Calculated properties

MACE-MPA-0 (machine-learned potential) gives Zr2TiSnS2Se6 (#1) (remark: doubtful: it includes the strain energy of another functional's geometry) a mixing energy relative to ZrSnSSe3 and ZrTiSSe3 in the Cm structure of 11.29 meV per atom.